Relaxed structures from a DFT study of these cases:
- a Se vacancy with added H near the interface of amorphous Al2O3 on monolayer WSe2
- a Se vacancy near the interface of amorphous Al2O3 on monolayer WSe2

They can include metastable forms and reference structures, such as a clean host or a free molecule. Learned potentials proposed many of the starting structures, and made any amorphous part.

A periodic cell (Al64H9O100Se32W16, charge +1), relaxed in r2SCAN+rVV10:
221
Lattice="13.1978 0 0 0 11.4296 0 0 0 19.3007" pbc="T T T"
Se 4.233 1.05 1.526
Se 7.545 1.06 1.529
Se 2.581 3.896 1.541
Se 5.888 3.897 1.535
Se 4.24 6.739 1.507
Se 7.552 6.747 1.52
Se 2.581 9.62 1.514
Se 5.887 9.622 1.496
Se 9.197 9.617 1.52
Se 12.485 9.629 1.54
Se 0.953 1.039 1.57
Se 10.841 1.05 1.566
Se 9.182 3.921 1.575
Se 12.477 3.936 1.605
Se 0.931 6.758 1.554
Se 10.842 6.775 1.57
W 2.603 0.086 3.205
W 5.884 0.094 3.181
W 9.181 0.086 3.197
W 12.494 0.09 3.224
W 4.235 2.95 3.206
W 0.949 2.953 3.235
W 7.535 2.958 3.215
W 10.825 2.956 3.238
W 2.605 5.799 3.199
W 5.892 5.808 3.191
W 9.188 5.821 3.227
W 12.479 5.827 3.247
W 0.943 8.675 3.2
W 4.241 8.653 3.16
W 7.531 8.662 3.17
W 10.839 8.675 3.215
Se 4.252 6.762 4.848
Se 2.618 9.598 4.847
Se 5.873 9.614 4.824
Se 9.16 9.605 4.846
Se 0.955 1.037 4.881
Se 4.249 1.04 4.868
Se 7.53 1.04 4.86
Se 10.82 1.031 4.876
Se 2.6 3.905 4.891
Se 5.879 3.912 4.874
Se 9.172 3.911 4.898
Se 12.487 3.905 4.909
Se 0.963 6.767 4.859
Se 7.523 6.778 4.865
Se 10.828 6.784 4.905
Se 12.494 9.619 4.882
H 1.266 7.456 7.027
H 8.652 1.381 7.083
H 1.697 11.049 7.063
H 9.492 6.2 7.44
O 12.311 0.587 7.678
O 6.83 9.019 7.824
O 1.433 10.498 7.81
O 9.203 1.589 7.865
O 1.381 2.235 7.939
H 7.171 8.09 7.883
O 9.531 10.438 7.878
O 9.373 5.408 7.971
O 1.186 7.613 7.988
Al 10.595 0.492 8.07
O 4.073 7.41 8.125
O 6.649 0.277 8.237
O 6.772 6.168 8.206
O 7.01 3.39 8.334
O 11.933 5.989 8.347
O 4.284 1.864 8.401
O 11.591 3.189 8.407
O 11.993 8.999 8.36
Al 7.796 10.446 8.434
Al 12.953 2.171 8.482
Al 5.124 8.827 8.517
Al 12.951 10.547 8.547
O 4.31 4.669 8.567
O 4.156 10.273 8.586
Al 5.316 3.257 8.745
Al 12.733 7.398 8.732
Al 10.847 4.712 8.871
Al 7.859 4.989 8.857
Al 5.235 6.247 8.944
Al 5.067 0.345 8.959
Al 2.571 7.291 9.045
Al 2.595 1.966 9.086
Al 8.215 2.383 9.137
Al 10.463 9.512 9.127
Al 2.371 10.257 9.371
O 9.26 3.699 9.606
O 11.231 11.106 9.648
O 2.192 5.804 9.866
O 5.728 7.979 9.893
O 9.675 8.203 9.897
O 2.644 0.44 10.033
O 0.628 10.067 10.009
O 13.111 1.699 10.244
Al 3.485 4.588 10.219
O 2.783 8.638 10.207
O 8.217 10.367 10.154
O 2.434 3.132 10.45
O 0.019 7.401 10.474
O 7.684 1.618 10.575
O 5.279 3.286 10.552
O 5.069 0.546 10.706
O 7.52 5.008 10.689
O 10.579 5.481 10.681
O 4.816 5.824 10.691
Al 0.902 5.943 11.141
Al 11.89 0.715 11.175
Al 8.463 8.887 11.202
Al 9.157 4.434 11.308
O 13.191 4.4 11.271
Al 10.649 7.217 11.304
Al 13.108 9.189 11.387
Al 8.484 0.203 11.481
Al 6.084 1.758 11.549
Al 0.856 2.739 11.521
Al 5.946 4.675 11.629
Al 5.659 7.604 11.564
Al 3.478 0.538 11.665
O 10.157 0.893 11.668
O 11.379 8.836 11.699
O 9.035 7.39 12.022
Al 2.912 8.603 12.01
O 6.829 8.851 12.079
O 10.372 3.436 12.187
Al 11.668 4.67 12.196
O 12.566 10.799 12.247
O 3.548 10.287 12.408
O 1.947 6.158 12.49
O 9.02 10.049 12.5
O 6.995 0.407 12.562
O 1.812 0.949 12.553
O 1.231 8.818 12.556
O 12.488 1.804 12.662
O 6.566 3.229 12.671
O 6.365 6.298 12.675
O 11.642 6.436 12.665
O 4.29 7.726 12.678
O 4.264 1.813 12.794
O 4.454 4.697 13.049
O 1.733 3.405 13.076
O 8.677 5.056 13.146
Al 10.765 9.956 13.097
Al 10.512 1.875 13.246
Al 8.028 6.69 13.197
Al 0.256 0.456 13.496
Al 2.561 5.056 13.726
Al 7.231 9.568 13.686
O 8.674 2.145 13.796
O 12.162 4.243 13.848
Al 4.932 6.393 13.849
Al 2.687 1.898 13.899
Al 5.153 3.146 13.937
Al 7.925 3.724 13.979
O 10.745 0.035 14.065
Al 3.876 10.31 14.147
Al 7.45 0.948 14.161
Al 11.751 7.011 14.31
Al 1.108 8.914 14.303
Al 0.422 3.494 14.39
O 7.813 7.965 14.395
O 10.91 8.633 14.386
O 5.509 9.881 14.646
O 0.422 10.492 14.719
O 7.851 10.809 14.805
O 3.275 0.396 14.874
O 0.882 1.807 14.866
O 6.081 1.751 14.949
O 6.485 4.264 14.888
O 3.493 6.13 14.858
O 2.806 9.043 14.863
O 10.921 2.272 14.999
O 3.607 3.132 14.962
O 0.152 7.585 14.968
O 1.347 4.851 15.057
Al 11.149 4.009 15.335
O 11.021 5.889 15.484
O 5.769 6.895 15.498
Al 10.581 0.602 15.753
O 9.295 4.121 15.87
Al 7.491 7.576 16.139
Al 10.497 8.891 16.135
O 12.733 3.56 16.259
O 8.881 1.148 16.401
Al 4.313 6.372 16.379
Al 5.696 10.09 16.439
O 9.342 7.652 16.547
O 12.186 0.475 16.556
Al 6.543 4.649 16.596
O 9.863 10.427 16.551
Al 0.13 10.523 16.554
Al 8.171 10.859 16.561
Al 3.151 0.464 16.65
Al 6.015 1.709 16.724
Al 0.234 1.806 16.676
Al 3.548 3.419 16.723
Al 0.82 4.76 16.73
Al 9.578 5.881 16.677
Al 2.955 8.907 16.685
Al 0.121 7.754 16.797
O 7.7 5.92 16.922
O 12.084 9.016 16.9
O 7.116 9.164 16.852
Al 8.89 2.769 17.002
O 4.766 4.735 17.021
O 1.273 9.121 17.031
O 4.001 10.329 16.982
O 6.529 0.096 17.106
O 1.45 0.443 17.087
O 4.265 1.814 17.174
O 7.085 3.051 17.278
O 1.946 3.547 17.354
O 3.655 7.545 17.393
O 0.297 6.21 17.492
O 10.427 5.404 18.144
O 10.187 2.81 18.17
H 11.338 5.723 18.19
H 11.733 2.296 18.338
O 12.732 2.111 18.411
H 10.377 3.769 18.351
H 13.105 2.849 18.918

A periodic cell (Al64H9O100Se32W16, net moment 1 μB), relaxed in r2SCAN+rVV10:
221
Lattice="13.1978 0 0 0 11.4296 0 0 0 19.3007" pbc="T T T"
Se 0.841 1.173 1.534
Se 4.095 1.188 1.504
Se 7.41 1.192 1.519
Se 2.432 4.029 1.527
Se 5.745 4.031 1.517
Se 0.786 6.887 1.529
Se 4.095 6.87 1.488
Se 7.402 6.888 1.499
Se 10.693 6.92 1.549
Se 12.343 9.745 1.488
Se 2.441 9.753 1.492
Se 5.745 9.758 1.476
Se 9.05 9.774 1.518
Se 10.696 1.184 1.581
Se 9.041 4.049 1.56
Se 12.327 4.059 1.582
W 12.388 0.203 3.147
W 4.1 8.785 3.138
W 2.467 0.224 3.182
W 5.738 0.23 3.161
W 9.028 0.237 3.219
W 0.795 3.082 3.216
W 4.091 3.084 3.188
W 7.385 3.089 3.201
W 10.68 3.095 3.239
W 2.456 5.935 3.179
W 5.746 5.942 3.173
W 9.037 5.965 3.199
W 12.333 5.958 3.221
W 0.792 8.807 3.169
W 7.382 8.802 3.154
W 10.695 8.824 3.197
Se 0.812 6.908 4.836
Se 4.103 6.898 4.83
Se 7.376 6.917 4.846
Se 2.47 9.73 4.814
Se 5.726 9.749 4.811
Se 9.008 9.737 4.837
Se 0.798 1.16 4.852
Se 4.103 1.176 4.852
Se 7.354 1.179 4.86
Se 2.45 4.038 4.869
Se 5.733 4.048 4.86
Se 12.349 4.049 4.896
Se 9.015 4.065 4.874
Se 10.683 6.925 4.879
Se 12.351 9.772 4.852
Se 10.595 1.23 4.991
H 9.549 1.906 5.973
H 1.389 7.468 7.048
H 1.742 10.974 7.095
H 9.537 6.171 7.455
O 12.329 0.497 7.717
H 7.43 8.405 7.743
O 6.953 9.252 7.8
O 9.701 10.196 7.808
O 1.48 10.425 7.843
O 1.385 2.164 7.94
O 9.442 5.357 7.956
O 1.316 7.514 8.018
O 6.846 6.037 8.14
O 4.207 7.413 8.144
Al 10.624 0.319 8.156
O 6.602 0.36 8.319
O 9.09 1.049 8.279
O 7.047 3.302 8.336
O 4.266 1.84 8.424
O 11.619 3.13 8.353
O 12.024 5.902 8.366
O 12.123 8.873 8.361
Al 8.014 10.786 8.392
Al 12.954 2.088 8.473
Al 5.311 8.839 8.518
O 4.37 4.642 8.553
O 4.214 10.207 8.636
Al 13.001 10.464 8.599
Al 5.352 3.204 8.723
Al 12.856 7.292 8.748
Al 10.896 4.646 8.849
Al 7.922 4.878 8.825
Al 5.347 6.209 8.909
Al 5.043 0.321 9.006
Al 2.592 1.92 9.099
Al 8.228 2.251 9.14
Al 2.716 7.229 9.069
Al 10.559 9.338 9.078
Al 2.438 10.182 9.395
O 9.288 3.621 9.555
O 11.341 10.924 9.692
O 2.288 5.749 9.897
O 5.933 7.922 9.851
O 9.725 8.108 9.903
O 2.676 0.385 10.04
O 0.707 9.991 10.051
O 8.312 10.385 10.134
O 13.124 1.643 10.249
Al 3.582 4.513 10.222
O 2.865 8.571 10.241
O 2.45 3.087 10.458
O 0.092 7.329 10.498
O 5.253 3.289 10.553
O 7.696 1.652 10.677
O 7.565 4.933 10.677
O 10.61 5.411 10.678
O 4.894 5.828 10.671
O 5.071 0.528 10.752
Al 0.977 5.879 11.147
Al 8.477 8.862 11.144
Al 11.927 0.624 11.177
Al 9.195 4.343 11.264
O 0.029 4.356 11.281
Al 10.652 7.157 11.309
Al 13.148 9.113 11.404
Al 8.514 0.183 11.475
Al 0.878 2.694 11.523
Al 5.713 7.556 11.526
Al 6.103 1.716 11.581
Al 5.996 4.652 11.612
Al 3.487 0.503 11.686
O 10.202 0.824 11.675
O 11.421 8.76 11.725
O 9.04 7.36 12.008
Al 2.954 8.558 12.034
O 6.853 8.828 12.059
O 10.403 3.372 12.177
Al 11.69 4.625 12.19
O 12.602 10.732 12.273
O 3.568 10.254 12.431
O 1.978 6.126 12.519
O 9.032 9.991 12.513
O 7.018 0.333 12.589
O 1.835 0.908 12.569
O 1.272 8.77 12.58
O 12.516 1.745 12.671
O 6.568 3.196 12.675
O 6.408 6.253 12.673
O 11.635 6.378 12.679
O 4.347 7.689 12.665
O 4.278 1.786 12.822
O 4.473 4.671 13.046
O 1.759 3.364 13.086
O 8.713 5.008 13.149
Al 10.791 9.904 13.093
Al 10.554 1.823 13.242
Al 8.067 6.646 13.196
Al 0.282 0.407 13.506
Al 7.327 9.557 13.639
Al 2.6 5.018 13.736
O 8.695 2.104 13.802
O 12.184 4.194 13.845
Al 4.969 6.369 13.837
Al 2.705 1.866 13.916
Al 5.164 3.121 13.94
Al 7.923 3.676 13.936
O 10.772 11.413 14.075
Al 7.474 0.905 14.174
Al 3.913 10.285 14.163
Al 11.778 6.974 14.312
Al 1.145 8.879 14.319
Al 0.449 3.462 14.394
O 7.855 7.936 14.386
O 10.942 8.595 14.398
O 5.543 9.865 14.658
O 0.461 10.457 14.741
O 7.894 10.775 14.825
O 3.295 0.366 14.895
O 0.909 1.775 14.882
O 6.515 4.227 14.887
O 3.532 6.103 14.859
O 2.844 9.01 14.878
O 6.107 1.719 14.957
O 10.947 2.23 15.001
O 3.628 3.111 14.974
O 0.181 7.551 14.978
O 1.377 4.82 15.061
Al 11.174 3.972 15.335
O 11.066 5.856 15.498
O 5.81 6.863 15.492
Al 10.609 0.562 15.758
O 9.358 4.094 15.916
Al 7.529 7.551 16.128
Al 10.533 8.858 16.143
O 12.762 3.531 16.258
O 8.925 1.116 16.434
Al 4.356 6.346 16.375
Al 5.732 10.061 16.439
O 12.214 0.44 16.567
Al 6.58 4.621 16.592
O 9.378 7.62 16.553
O 9.899 10.391 16.567
Al 0.162 10.491 16.57
Al 8.206 10.824 16.578
Al 3.178 0.436 16.669
Al 6.046 1.68 16.731
Al 0.251 1.778 16.688
Al 3.58 3.394 16.735
Al 0.85 4.729 16.732
Al 9.62 5.849 16.691
Al 2.994 8.879 16.697
Al 0.154 7.721 16.803
O 7.736 5.891 16.919
O 12.119 8.984 16.913
O 7.149 9.131 16.862
Al 8.924 2.743 17.023
O 4.803 4.709 17.022
O 1.309 9.087 17.043
O 4.034 10.303 16.999
O 6.563 0.068 17.116
O 1.474 0.419 17.111
O 4.295 1.788 17.183
O 7.116 3.024 17.281
O 1.978 3.522 17.364
O 3.7 7.516 17.394
O 0.336 6.178 17.5
O 10.2 2.809 18.213
O 10.463 5.402 18.174
H 11.379 5.71 18.212
H 11.706 2.31 18.327
O 12.711 2.12 18.405
H 10.386 3.773 18.381
H 13.081 2.861 18.907

A periodic cell (Al64H9O100Se32W16, net moment 1 μB), relaxed in r2SCAN+rVV10:
221
Lattice="13.1978 0 0 0 11.4296 0 0 0 19.3007" pbc="T T T"
Se 10.8 0.917 1.542
Se 4.189 0.951 1.534
Se 7.501 0.952 1.548
Se 5.838 3.791 1.543
Se 4.194 6.635 1.524
Se 7.506 6.642 1.524
Se 0.908 6.663 1.528
Se 2.525 9.517 1.533
Se 5.839 9.521 1.511
Se 9.148 9.518 1.545
Se 0.895 0.936 1.591
Se 2.521 3.795 1.556
Se 9.137 3.813 1.597
Se 10.796 6.675 1.592
Se 12.438 9.525 1.566
Se 12.392 3.849 1.662
W 0.897 2.849 3.25
W 4.182 2.849 3.217
W 7.479 2.857 3.227
W 2.543 5.704 3.212
W 5.856 5.703 3.201
W 9.129 5.725 3.24
W 0.895 8.54 3.217
W 7.474 8.545 3.184
W 4.193 8.552 3.172
W 10.789 8.569 3.235
W 2.562 11.423 3.216
W 5.833 11.42 3.195
W 9.162 11.427 3.218
W 12.431 11.419 3.247
W 10.737 2.764 3.259
W 12.486 5.798 3.262
Se 5.821 9.51 4.834
Se 0.91 0.939 4.891
Se 4.205 0.945 4.883
Se 7.481 0.938 4.876
Se 10.772 0.892 4.948
Se 2.545 3.805 4.9
Se 5.827 3.807 4.888
Se 9.118 3.811 4.906
Se 12.412 3.817 4.892
Se 0.947 6.672 4.919
Se 4.206 6.658 4.854
Se 7.475 6.673 4.885
Se 10.777 6.68 4.918
Se 2.566 9.496 4.855
Se 9.105 9.499 4.858
Se 12.45 9.511 4.899
H 1.289 7.426 7.023
H 1.73 10.969 7.013
H 8.678 1.449 7.054
H 9.509 6.178 7.387
O 12.359 0.617 7.672
O 6.857 9.053 7.816
O 1.459 10.506 7.815
O 9.216 1.6 7.86
O 1.403 2.285 7.942
H 7.206 8.128 7.858
O 9.551 10.445 7.855
Al 10.623 0.5 7.964
O 9.396 5.42 7.967
O 1.211 7.619 7.983
O 4.099 7.437 8.12
O 6.668 0.308 8.246
O 6.8 6.189 8.213
O 7.035 3.411 8.339
O 4.305 1.893 8.401
O 11.614 3.218 8.413
O 11.954 6.016 8.368
O 12.022 9.024 8.366
Al 7.822 10.481 8.415
Al 12.974 2.201 8.471
Al 5.152 8.855 8.497
Al 12.976 10.575 8.546
O 4.335 4.701 8.564
O 4.181 10.298 8.589
Al 5.338 3.286 8.73
Al 12.761 7.424 8.727
Al 10.867 4.735 8.868
Al 7.885 5.007 8.856
Al 5.261 6.276 8.937
Al 5.086 0.373 8.959
Al 2.598 7.311 9.037
Al 2.615 1.995 9.08
Al 8.241 2.398 9.133
Al 10.486 9.544 9.113
Al 2.397 10.281 9.367
O 9.279 3.719 9.612
O 11.251 11.14 9.616
O 2.232 5.828 9.875
O 5.75 8.014 9.881
O 9.701 8.236 9.893
O 2.667 0.466 10.027
O 0.653 10.103 10.013
O 8.242 10.397 10.14
O 13.135 1.728 10.239
Al 3.527 4.605 10.223
O 2.801 8.661 10.203
O 2.46 3.156 10.451
O 5.287 3.326 10.544
O 0.05 7.432 10.472
O 7.701 1.647 10.577
O 5.089 0.58 10.706
O 7.543 5.035 10.692
O 10.592 5.504 10.684
O 4.851 5.859 10.69
Al 11.905 0.739 11.149
Al 0.93 5.971 11.134
Al 8.48 8.916 11.186
O 0.015 4.431 11.264
Al 9.171 4.452 11.314
Al 10.663 7.245 11.292
Al 13.128 9.216 11.379
Al 8.501 0.23 11.469
Al 0.878 2.768 11.508
Al 5.674 7.622 11.547
Al 6.105 1.792 11.552
Al 5.978 4.697 11.632
Al 3.496 0.569 11.659
O 10.176 0.915 11.658
O 11.4 8.86 11.697
O 9.051 7.422 12.011
Al 2.928 8.631 12.003
O 6.844 8.875 12.064
O 10.394 3.463 12.189
Al 11.687 4.701 12.184
O 12.578 10.829 12.238
O 3.564 10.316 12.402
O 1.829 0.976 12.549
O 1.958 6.192 12.495
O 9.036 10.075 12.49
O 7.013 0.424 12.559
O 1.248 8.851 12.553
O 12.502 1.831 12.657
O 6.58 3.253 12.669
O 6.382 6.326 12.675
O 11.656 6.466 12.657
O 4.308 7.755 12.668
O 4.279 1.838 12.791
O 4.467 4.729 13.045
O 1.753 3.434 13.068
O 8.698 5.093 13.148
Al 10.784 9.988 13.085
Al 10.531 1.897 13.231
Al 8.043 6.723 13.185
Al 0.271 0.487 13.485
Al 2.58 5.083 13.719
Al 7.247 9.606 13.665
O 8.694 2.174 13.777
O 12.187 4.277 13.837
Al 4.945 6.424 13.839
Al 2.709 1.927 13.892
Al 5.188 3.179 13.931
O 10.76 0.062 14.06
Al 8.02 3.778 14.072
Al 3.889 10.339 14.14
Al 7.472 0.983 14.153
Al 11.756 7.041 14.3
Al 1.119 8.943 14.299
Al 0.442 3.52 14.379
O 7.822 7.999 14.381
O 10.918 8.662 14.379
O 5.521 9.91 14.637
O 0.434 10.523 14.71
O 3.504 6.165 14.848
O 7.864 10.836 14.795
O 3.291 0.423 14.871
O 0.906 1.838 14.862
O 6.1 1.778 14.948
O 6.503 4.293 14.888
O 2.819 9.072 14.857
O 10.932 2.303 14.984
O 3.632 3.161 14.953
O 0.156 7.614 14.96
O 1.369 4.874 15.053
Al 11.168 4.033 15.315
O 11.004 5.904 15.456
O 5.776 6.928 15.493
Al 10.6 0.638 15.747
O 9.246 4.126 15.786
Al 7.495 7.611 16.122
Al 10.508 8.93 16.128
O 12.737 3.592 16.246
O 8.881 1.178 16.371
Al 4.318 6.403 16.37
Al 5.71 10.118 16.429
O 12.21 0.52 16.544
O 9.352 7.688 16.53
O 9.878 10.466 16.547
Al 0.145 10.563 16.547
Al 3.167 0.489 16.647
Al 6.54 4.679 16.596
Al 9.572 5.918 16.646
Al 8.183 10.888 16.55
Al 6.025 1.735 16.721
Al 0.274 1.853 16.687
Al 3.554 3.438 16.712
Al 0.825 4.781 16.722
Al 2.966 8.937 16.681
Al 0.132 7.788 16.791
O 7.129 9.193 16.84
O 7.71 5.949 16.895
O 12.095 9.05 16.889
Al 8.884 2.793 16.983
O 4.764 4.764 17.012
O 1.283 9.153 17.015
O 4.016 10.355 16.974
O 6.541 0.123 17.097
O 1.469 0.466 17.08
O 4.276 1.84 17.167
O 7.088 3.082 17.274
O 1.935 3.529 17.317
O 3.66 7.572 17.384
O 0.311 6.237 17.468
O 10.202 2.824 18.112
O 10.398 5.396 18.097
H 11.291 5.744 18.215
H 11.759 2.301 18.336
H 10.382 3.776 18.333
O 12.755 2.136 18.41
H 13.1 2.831 18.994

A periodic cell (Al64H9O100Se32W16, net moment 1 μB), relaxed in r2SCAN+rVV10:
221
Lattice="13.1978 0 0 0 11.4296 0 0 0 19.3007" pbc="T T T"
Se 2.969 9.781 1.446
Se 6.271 9.781 1.437
Se 9.57 9.78 1.45
Se 12.87 9.78 1.448
Se 1.336 1.211 1.479
Se 4.62 1.219 1.46
Se 7.92 1.226 1.464
Se 11.201 1.204 1.523
Se 2.965 4.059 1.48
Se 6.274 4.063 1.487
Se 9.548 4.084 1.54
Se 12.857 4.09 1.531
Se 1.32 6.913 1.479
Se 4.629 6.902 1.454
Se 7.932 6.905 1.469
Se 11.215 6.922 1.498
W 9.542 0.244 3.138
W 12.896 0.237 3.13
W 2.983 0.254 3.129
W 6.267 0.259 3.115
W 4.617 3.112 3.148
W 2.987 5.963 3.139
W 6.274 5.971 3.145
W 1.326 8.834 3.122
W 4.623 8.819 3.103
W 7.917 8.824 3.113
W 11.222 8.834 3.131
W 1.325 3.11 3.166
W 7.91 3.109 3.172
W 11.201 3.13 3.181
W 9.565 5.983 3.178
W 12.865 5.986 3.171
Se 1.336 1.192 4.811
Se 4.628 1.199 4.803
Se 7.898 1.187 4.816
Se 11.204 1.195 4.774
Se 2.975 4.064 4.826
Se 6.256 4.072 4.827
Se 12.874 4.072 4.844
Se 1.342 6.935 4.789
Se 4.63 6.931 4.798
Se 7.903 6.946 4.819
Se 11.219 6.95 4.836
Se 2.988 9.772 4.782
Se 6.26 9.783 4.762
Se 9.558 9.765 4.779
Se 12.875 9.771 4.798
Se 9.551 4.071 4.853
H 10.217 1.173 6.354
H 1.252 7.465 7.051
H 1.582 10.987 7.108
H 9.354 6.179 7.474
O 12.213 0.491 7.703
H 7.26 8.386 7.8
O 6.781 9.232 7.836
O 9.506 10.202 7.785
O 1.326 10.399 7.827
O 1.227 2.181 7.939
Al 10.443 0.371 8.012
O 9.271 5.355 7.959
O 1.141 7.504 8.018
O 6.677 6.037 8.147
O 4.034 7.399 8.142
O 6.416 0.341 8.3
O 11.457 3.129 8.338
O 11.95 8.879 8.334
O 8.905 1.008 8.433
O 4.099 1.832 8.43
O 6.887 3.297 8.366
O 11.852 5.903 8.358
Al 7.848 10.8 8.426
Al 12.795 2.084 8.467
Al 5.139 8.826 8.533
O 4.211 4.628 8.562
O 4.042 10.193 8.641
Al 12.832 10.464 8.596
Al 5.191 3.188 8.746
Al 12.675 7.3 8.741
Al 10.732 4.643 8.849
Al 7.753 4.881 8.836
Al 5.177 6.201 8.922
Al 4.871 0.308 9.008
Al 2.423 1.915 9.104
Al 2.543 7.218 9.07
Al 10.39 9.38 9.055
Al 8.068 2.267 9.201
Al 2.27 10.168 9.39
O 9.133 3.634 9.574
O 11.187 10.94 9.655
O 2.118 5.74 9.898
O 5.746 7.901 9.865
O 9.595 8.139 9.913
O 2.506 0.374 10.037
O 0.544 9.976 10.04
O 12.962 1.649 10.245
Al 3.413 4.504 10.226
O 2.697 8.556 10.245
O 8.128 10.376 10.161
O 2.285 3.079 10.464
O 13.108 7.327 10.496
O 5.082 3.278 10.571
O 7.508 1.659 10.721
O 7.399 4.934 10.688
O 10.458 5.419 10.682
O 4.721 5.811 10.685
O 4.904 0.511 10.754
Al 11.752 0.616 11.144
Al 0.811 5.884 11.149
Al 8.33 8.86 11.153
Al 9.039 4.363 11.279
O 13.068 4.359 11.288
Al 10.511 7.167 11.309
Al 12.986 9.12 11.406
Al 8.346 0.185 11.483
Al 0.709 2.694 11.523
Al 5.553 7.549 11.542
Al 5.911 1.703 11.612
Al 5.829 4.644 11.621
Al 3.32 0.486 11.683
O 10.039 0.82 11.683
O 11.269 8.762 11.759
O 8.888 7.35 12.002
Al 2.789 8.536 12.037
O 6.702 8.812 12.067
O 10.246 3.377 12.183
Al 11.533 4.627 12.196
O 12.453 10.745 12.253
O 3.406 10.237 12.428
O 1.824 6.137 12.518
O 8.873 9.985 12.531
O 6.852 0.31 12.613
O 1.686 0.904 12.571
O 1.109 8.768 12.58
O 12.365 1.753 12.667
O 6.403 3.195 12.691
O 6.248 6.245 12.684
O 11.484 6.378 12.686
O 4.189 7.683 12.681
O 4.136 1.776 12.82
O 1.611 3.365 13.086
O 4.313 4.669 13.068
Al 10.631 9.901 13.107
Al 10.405 1.823 13.24
O 8.554 5.008 13.153
Al 7.911 6.65 13.195
Al 0.124 0.404 13.489
Al 7.177 9.562 13.637
Al 2.447 5.026 13.736
O 8.541 2.101 13.805
Al 2.557 1.861 13.914
Al 7.764 3.671 13.931
O 12.034 4.193 13.851
Al 4.816 6.367 13.853
Al 5.012 3.121 13.959
O 10.63 11.41 14.082
Al 7.325 0.899 14.188
Al 3.764 10.271 14.156
Al 11.626 6.977 14.317
Al 0.991 8.879 14.319
Al 0.302 3.462 14.389
O 7.706 7.934 14.392
O 10.789 8.595 14.415
O 5.394 9.857 14.657
O 0.304 10.457 14.736
O 7.744 10.768 14.839
O 3.155 0.358 14.886
O 0.765 1.775 14.876
O 6.368 4.224 14.902
O 3.379 6.1 14.877
O 2.69 9.005 14.88
O 5.958 1.716 14.971
O 10.798 2.228 15.002
O 3.478 3.097 14.987
O 0.031 7.552 14.984
O 1.225 4.82 15.062
Al 11.029 3.97 15.342
O 10.919 5.855 15.501
O 5.66 6.861 15.506
Al 10.464 0.562 15.764
O 9.217 4.095 15.93
Al 7.382 7.547 16.133
Al 10.385 8.858 16.157
O 12.62 3.524 16.266
O 8.774 1.112 16.431
Al 4.208 6.339 16.391
Al 5.591 10.058 16.434
O 12.07 0.439 16.576
Al 6.443 4.615 16.605
O 9.231 7.619 16.565
O 9.754 10.392 16.584
Al 0.018 10.486 16.568
Al 8.061 10.82 16.588
Al 3.042 0.427 16.657
Al 5.904 1.676 16.744
Al 0.118 1.764 16.662
Al 3.439 3.392 16.746
Al 0.704 4.732 16.735
Al 9.479 5.849 16.696
Al 2.848 8.871 16.697
Al 0.006 7.72 16.808
O 7.593 5.89 16.932
O 11.973 8.985 16.925
O 7.002 9.126 16.87
Al 8.791 2.735 17.024
O 4.666 4.702 17.036
O 1.164 9.084 17.048
O 3.893 10.294 16.996
O 6.417 0.062 17.128
O 1.339 0.408 17.092
O 4.15 1.781 17.193
O 6.981 3.016 17.294
O 1.846 3.553 17.386
O 3.543 7.507 17.409
O 0.179 6.177 17.509
O 10.1 2.78 18.185
O 10.351 5.408 18.166
H 11.268 5.716 18.17
H 10.299 3.741 18.338
O 12.684 2.101 18.411
H 11.688 2.283 18.353
H 13.077 2.859 18.875
